DFT results

Compound & Space group & Theory & Bulk elastic modulus [GPa] \\
\hline
tetragonal Zr$_{5}$Ni$_{3}$ & P4/mmm, tetragonal & DFT (r2SCAN) & 126 \\
triclinic Hf$_{2}$S$_{4}$Br$_{3}$Cl & P1, triclinic & rVV10 & 25 \\